Calculations on C<sub>2</sub>H<sub>5</sub>* dissociation to C<sub>2</sub>H<sub>4</sub>* + H* at the (211) surface of rhodium with optB88-vdW//rev-vdW-DF2 (remark: the same calculation in rev-vdW-DF2 missed its lab check) yield an activation energy (E<sub>a</sub>) relative to the adsorbed reactant state of 0.25 eV.

Calculations on the reaction Ti(C6H6)2* → Ti(cyclo[CCHCHCHCHCH])(C6H6)* + H* on Si-terminated C54-TiSi2(111) precovered with 15.4 Si per nm² (periodic surface cell of 1.82 square nanometres) with r2SCAN+rVV10//rev-vdW-DF2 (remark: the same calculation in rev-vdW-DF2 missed its lab check on clean surfaces' barriers; the surface itself rearranges; the barrier may be too high, as the path starts above the reactants' lowest state; the layer is metastable; the barrier may be too low, as DFT didn't follow the whole path) yield an activation energy (E<sub>a</sub>) relative to the adsorbed reactant state of 0.77 eV.

With rev-vdW-DF2, we obtain for cleavage of hydrogen from surface-bound NH<sub>2</sub>, with NH and H both staying adsorbed, on CoSi<sub>2</sub>(111) terminated by silicon (remark: this method missed its lab check) an activation energy (E<sub>a</sub>) relative to the adsorbed reactant state of 1.51 eV.

With r2SCAN+rVV10//rev-vdW-DF2, we obtain for CH<sub>3</sub>O* dissociation to HCHO* + H* at the (110) surface of molybdenum (remark: the same calculation in rev-vdW-DF2 missed its lab check) an activation energy (E<sub>a</sub>) relative to the adsorbed reactant state of 0.88 eV.

Calculations on the splitting of surface-bound SiI<sub>3</sub>OC(CH<sub>3</sub>)(CHC(CH<sub>3</sub>)(O)) into surface-bound SiI<sub>2</sub>OC(CH<sub>3</sub>)(CHC(CH<sub>3</sub>)(O)) and one I adatom on the CsCl-type RuSi(110) slab terminated by Ru and Si with RPBE//rev-vdW-DF2 (remark: a lower, chelated state may have been missed; it probably has a faster way to split; the reactant is unbound in this method, so this means little) yield an activation energy (E<sub>a</sub>) relative to the adsorbed reactant state of 0.19 eV.

Calculations on the reaction Co(tmeda)* → Co(CH3N(CH3)CH2CHN(CH3)CH3)* + H* on Al/Co-terminated CoAl(110) (tmeda: tetramethylethylenediamine) with optB88-vdW//rev-vdW-DF2 (remark: the same calculation in rev-vdW-DF2 missed its lab check; the barrier may be too low, as DFT didn't follow the whole path) yield an activation energy (E<sub>a</sub>) relative to the adsorbed reactant state of 1.09 eV.

With optB88-vdW//rev-vdW-DF2, we obtain for the reaction CH2NH* → CH2* + NH* on Mo/Si-terminated tetragonal MoSi2(110) (remark: the same calculation in rev-vdW-DF2 missed its lab check) an activation energy (E<sub>a</sub>) relative to the adsorbed reactant state of 1.34 eV and a transition-state energy referenced to the vapour-phase reactant of -0.74 eV.

Calculations on the reaction RuH(PF3)3* → Ru(PF3)3* + H* on Ru(0001) with optB88-vdW//rev-vdW-DF2 (remark: the same calculation in rev-vdW-DF2 missed its lab check) yield an activation energy (E<sub>a</sub>) relative to the adsorbed reactant state of 0.12 eV.

Calculations on the reaction CHNH* → CH* + NH* on N-terminated ε-TaN(10-11) with rev-vdW-DF2 (remark: this method missed its lab check) yield an activation energy (E<sub>a</sub>) relative to the adsorbed reactant state of 1.69 eV.

Calculations on SiCl(CH<sub>3</sub>)<sub>3</sub>* dissociation to Si(CH<sub>3</sub>)<sub>3</sub>* + Cl* at the (111) surface of iridium with optB88-vdW//rev-vdW-DF2 (remark: the same calculation in rev-vdW-DF2 missed its lab check) yield an activation energy (E<sub>a</sub>) relative to the adsorbed reactant state of 0.83 eV and a transition-state energy referenced to the vapour-phase reactant of 0.12 eV.

Calculations on the reaction Mo((CH3)3CN)(N(CH3)2)2* → Mo((CH3)3CN)(N(CH3)2)* + N(CH3)2* on Si-terminated Mo3Si(110) with optB88-vdW//rev-vdW-DF2 (remark: the same calculation in rev-vdW-DF2 missed its lab check) yield an activation energy (E<sub>a</sub>) relative to the adsorbed reactant state of 0.38 eV.

With optB88-vdW//rev-vdW-DF2, we obtain for the reaction Ti(N(CH3)2)(NH3)* → Ti(N(CH3)2)* + NH3* on N/Ti-terminated TiN(100) (remark: the same calculation in rev-vdW-DF2 missed its lab check) an activation energy (E<sub>a</sub>) relative to the adsorbed reactant state of 0.93 eV.

Calculations on cleavage of hydrogen from surface-bound HCO, with CO and H both staying adsorbed, on RuAl(100) terminated by aluminum with r2SCAN+rVV10//rev-vdW-DF2 (remark: the same calculation in rev-vdW-DF2 missed its lab check) yield an activation energy (E<sub>a</sub>) relative to the adsorbed reactant state of 0.71 eV.

Calculations on the reaction Ni(iPr-amd)2* → Ni(iPr-amd)* + iPr-amd* on Al/Ni-terminated NiAl(110) (iPr-amd: N,N'-diisopropylacetamidinate) with rev-vdW-DF2 (remark: this method missed its lab check; the barrier may be far too high, as the path may not begin at the reactant's lowest pose; only an estimate, as no saddle converged) yield an activation energy (E<sub>a</sub>) relative to the adsorbed reactant state of 1.00 eV and a transition-state energy referenced to the vapour-phase reactant of -1.07 eV.

With RPBE//rev-vdW-DF2, we obtain for the reaction Sc(MeCp)3* → Sc(cyclo[C(CH2)CHCHCHCH])(MeCp)2* + H* on Al/Sc-terminated Al3Sc(111) an activation energy (E<sub>a</sub>) relative to the adsorbed reactant state of 1.27 eV and a transition-state energy referenced to the vapour-phase reactant of 1.13 eV.

With rev-vdW-DF2, we obtain for WO<sub>2</sub>Cl<sub>2</sub>* → WO<sub>2</sub>Cl* + Cl* on the Si-terminated tetragonal WSi<sub>2</sub>(112) surface (remark: this method missed its lab check; it probably has a faster way to split) an activation energy (E<sub>a</sub>) relative to the adsorbed reactant state of 0.76 eV and a transition-state energy referenced to the vapour-phase reactant of -2.18 eV.